Computed values

[r²SCAN] Al3Ni4Y2 (Cmce, orthorhombic): plasma energy = 3.27 eV, rms band velocity at the Fermi level = 3.43 ×10⁵ m/s, bulk resistivity × electron mean free path = 16.6 ×10⁻¹⁶ Ω m², lowest Drude plasma frequency = 2.94 eV, max. plasma freq. = 3.65 eV, ρλ along the most favorable axis = 14.0 ×10⁻¹⁶ Ω m²
[r²SCAN] ZnCu2Pt5Y2 (P4/mbm, tetragonal): formation energy from the elements = -0.8 eV/atom
[r²SCAN+rVV10 shifted to the HSE06 gap] VAuCs2S4 (Fddd, orthorhombic): refractive index na at 589 nm = 2.88, refractive index nb at 589 nm = 3.13, index of refraction along c at a wavelength of 589 nm = 2.61
[r²SCAN] Zr8Cu (I4/mmm): ε″ (interband, 0.5 eV) = 116, ε″ (interband, 0.75 eV) = 74, ε″ (interband, 1 eV) = 59, ε″ (interband, 1.25 eV) = 37, ε″ (interband, 1.5 eV) = 27, ε″ (interband, 2 eV) = 18
[r²SCAN] SnAuCu2Se4 (I-42m, tetragonal): mean Cu Bader volume = 15.1 Å^3, mean Au Bader volume = 26.1 Å^3, mean Sn Bader volume = 22.1 Å^3, mean Se Bader volume = 27.8 Å^3
[r²SCAN+U] Mn3B7O13F (R3c, rhombohedral): number of 2p electrons per fluorine atom in filled states = 5.8, centroid of the occupied F 2p PDOS (E_VBM = 0) = -4.90 eV
[r²SCAN] Ir2RhNiLa6 (R3, rhombohedral): N_5d(EF) of La in states/(eV·La atom) = 0.71, N_4f(EF) of La in states/(eV·La atom) = 0.076, N_3d(EF) of Ni in states/(eV·Ni atom) = 0.23, N_4d(EF) of Rh in states/(eV·Rh atom) = 0.17, N_5d(EF) of Ir in states/(eV·Ir atom) = 0.16
[r²SCAN] SnNiPt2 (P4/mmm, tetragonal): mean atomic volume = 15 Å3/atom
[r²SCAN] FeNb2B2 (Cmmm, orthorhombic): average Bader charge of Nb = 1.18 e, average Bader charge of Fe = -0.38 e, average Bader charge of B = -1.00 e
[r²SCAN] RuCs2O2F4 (C2/m, monoclinic): average Bader charge of Cs = 0.94 e, average Bader charge of Ru = 2.39 e, average Bader charge of O = -0.73 e, average Bader charge of F = -0.70 e
[HSE06] ReCs2F7 (C2/c, monoclinic): calculated minimum direct band gap = 4.44 eV
[r²SCAN] Pt8Pd2V (C2/m, monoclinic): second-order elastic constant C11 = 349 GPa, second-order elastic constant C12 = 208 GPa, second-order elastic constant C13 = 166 GPa, second-order elastic constant C22 = 322 GPa, second-order elastic constant C23 = 211 GPa, second-order elastic constant C33 = 346 GPa
[r²SCAN] NiFeZr2Sb2 (R3m, rhombohedral): number of 4d electrons per zirconium atom in filled states = 3.2, centroid of the occupied Zr 4d PDOS (E_VBM = 0) = -2.15 eV, number of 3d electrons per iron atom in filled states = 7.1, centroid of the occupied Fe 3d PDOS (E_VBM = 0) = -0.95 eV, number of 3d electrons per nickel atom in filled states = 8.9, centroid of the occupied Ni 3d PDOS (E_VBM = 0) = -2.26 eV
[r²SCAN+U] YCrO4 (yttrium chromate(V)) (P21/c, monoclinic): formation energy from the elements = -2.7 eV/atom
[r²SCAN] Al4Ga3MgSr2 (P-4m2, tetragonal): unsigned quadrupole coupling constant (QCC) of Mg = 8.13 MHz, highest ν_NQR(Mg) = 2.44 MHz
[r²SCAN + spin-orbit coupling] LiAlBr4 (lithium tetrabromoaluminate) (P-42c, tetragonal): spin splitting of the valence band = 0.00 meV, energy separation of the spin-split conduction bands = 0.00 meV
[r²SCAN+U+rVV10] WNaCs2Cl6 (Fm-3m, cubic): W-projected spin moment magnitude from a calculation with spin-orbit coupling = 1.89 μB
[r²SCAN] WZrMgO6 (P42nm, tetragonal): second-order elastic constant C11 = 240 GPa, second-order elastic constant C12 = 156 GPa, second-order elastic constant C13 = 117 GPa, second-order elastic constant C33 = 382 GPa, second-order elastic constant C44 = 84.4 GPa, second-order elastic constant C66 = 170 GPa
[r²SCAN] ZnAg2F6 (P21/c, monoclinic): hull distance = 70 meV per atom, cohesive energy Ec = 3.07 eV/atom, volumetric mass density = 5.01 g/cm³
[r²SCAN] IrYB4 (Cmmm, orthorhombic): dip position in the reflection spectrum = 630 nm, minimum reflectance of the dip = 32 %
[r²SCAN] Y4GaSn3 (Pmm2): plasma energy = 3.28 eV, rms band velocity at the Fermi level = 4.44 ×10⁵ m/s, bulk resistivity × electron mean free path = 21.1 ×10⁻¹⁶ Ω m², lowest Drude plasma frequency = 2.00 eV, max. plasma freq. = 4.76 eV, ρλ along the most favorable axis = 9.87 ×10⁻¹⁶ Ω m²
[r²SCAN] Zn2AuPd (P4/mmm, tetragonal): nearest-neighbour Pd–Zn distance = 2.63 Å, nearest-neighbour Au–Zn distance = 2.73 Å
[r²SCAN+U] PuNpNa2Cl8 (P2/m, monoclinic): Np-projected spin moment magnitude from a calculation with spin-orbit coupling = 3.55 μB, Pu-projected spin moment magnitude from a calculation with spin-orbit coupling = 4.53 μB, total spin moment (SOC included) = 0.97 μB per formula unit
[r²SCAN] TcMgCa2O6 (P21/c, monoclinic): μ_0M_s = 0.10 T, P(EF) = 100 %
[r²SCAN] PdIrZrSc (F-43m, cubic): nearest-neighbour Sc–Ir distance = 2.84 Å, nearest-neighbour Zr–Ir distance = 2.84 Å, nearest-neighbour Zr–Pd distance = 2.84 Å
[r²SCAN] Co5V (Cmmm, orthorhombic): ε″ (interband, 0.5 eV) = 81, ε″ (interband, 0.75 eV) = 53, ε″ (interband, 1 eV) = 44, ε″ (interband, 1.25 eV) = 40, ε″ (interband, 1.5 eV) = 37, ε″ (interband, 2 eV) = 31
[r²SCAN] Zn5AgNi4 (P4/mmm, tetragonal): shear modulus = 54.1 GPa, Young's modulus = 145 GPa, Poisson coefficient = 0.34, volumetric mass density = 8.99 g/cm³, bulk modulus of elasticity = 149 GPa, elastic anisotropy index Aᵁ = 2.3
[r²SCAN+rVV10] Bi4Ru (P4/nbm, tetragonal): interband ε2 averaged over 800–2500 nm = 41
[r²SCAN] Ca2SiS4 (Pnma): bulk modulus divided by modulus of rigidity = 2.20, longitudinal wave speed cL = 5.70 km s⁻¹, sound velocity vT (shear mode) = 3.04 km s⁻¹, Debye-averaged speed of sound = 3.39 km s⁻¹, θD = 347 K, minimal lattice thermal conductivity (k_min) = 0.77 W m⁻¹ K⁻¹
[r²SCAN+U] Ni6OF11 (P1): shear modulus = 42.9 GPa, Young's modulus = 115 GPa, Poisson coefficient = 0.34, volumetric mass density = 4.81 g/cm³, bulk modulus of elasticity = 122 GPa, elastic anisotropy index Aᵁ = 3.0
[r²SCAN+rVV10] SrCaCdBr6 (P-31c): average Bader charge of Sr = 1.61 e, average Bader charge of Ca = 1.57 e, average Bader charge of Cd = 1.11 e, average Bader charge of Br = -0.72 e
[HSE06] HfCa2S4 (Pbam, orthorhombic): calculated Eg = 2.4 eV